First-principles data

Q: What does PBEsol+DMFT give for FePtCoNi<sub>5</sub> (P4/mmm)?
A: The largest screened d-shell local moment in the paramagnetic phase is 2.563 μB and the largest instantaneous d-shell magnetic moment is 2.776 μB.

Q: What does PET-OMAD-S (machine-learned potential) give for Na<sub>2</sub>CaSnCl<sub>6</sub> (R3)?
A: The incompressibility is 25 GPa.

Task: estimate the rVV10 result for WVN (P2/m).
Answer: DOS near E<sub>F</sub> (about ±0.2 eV) 0.526 states/eV per atom

Q: What does PET-MAD-S 1.6 (machine-learned potential) give for WPd2 (Immm)?
A: The incompressibility is 229 GPa.

Task: estimate the optB88-vdW result for TiNbGe (P4/nmm).
Answer: DOS near E<sub>F</sub> (about ±0.2 eV) 0.654 states/eV per atom and energy difference ΔE with respect to the P-62m phase 50.91 meV atom⁻¹

Q: What does DFT (PBEsol) give for NaIn<sub>2</sub>GaF<sub>6</sub> (Fm-3m)?
A: The formation energy is -2.28 eV per atom.

Q: What does DFT (PBEsol) give for Ti<sub>3</sub>ZnAlIn (I4/mmm)?
A: The DOS near E<sub>F</sub> (about ±0.4 eV) is 0.915 states/eV per atom, the G<sub>H</sub> is 59.42 GPa, the isotropic Young's modulus in the Voigt–Reuss–Hill (VRH) scheme is 152.5 GPa, the largest normal-mode wavenumber at the simulation cell's Brillouin-zone center is 294.1 1/cm, the energy relative to the composition-weighted average of Ti<sub>3</sub>ZnAl<sub>2</sub> and Ti<sub>3</sub>ZnIn<sub>2</sub> in their P4/mmm forms is 9.761 meV atom⁻¹ and the Poisson's ratio from the Hill-averaged bulk and shear moduli is 0.283.

Q: What does DFT (r2SCAN) give for Lu<sub>2</sub>C<sub>3</sub>N<sub>6</sub> (R-3c) (+1.6% uniaxial strain along [1-100], other dimensions held)?
A: The lowest zone-center optical phonon frequency (negative if imaginary) is 54.52 1/cm, the orientationally averaged electronic relative permittivity ε<sub>r</sub>,∞ is 3.598 and the n<sub>∞</sub> (orientational average) is 1.897.